First-principles data

With MN15-L, we obtain for Ga2 Ni1 Rh3 (space group P-3m1) a computed band gap of 0.0 eV.